First-principles data

Formula & Case & Functional & Remark & Distance of the departing oxygen atom from the attacked phosphorus atom [Å] & P(attacked)–N(molecule) distance [Å] & Internuclear distance r from the transferred H to the N of the attacking molecule [Å] & Distance between the leaving O and the transferred H [Å] \\
\hline
Si₃₂P₄O₇₄ supercell representing PSG with Si/P = 8 & reaction P-O + NH3 → P-NH2 + H-O of one molecule with one P-O bond, unreacted molecule beside one P–O bond (1.58 Å, chosen for a low saddle-point energy), P under attack 4-fold coordinated by O, leaving O 2-fold by P at 132° to the bond & r2SCAN+rVV10 & the glass is a bond-switching model; other bonds change too & 1.58 & 3.60 & 1.03 & 4.43 \\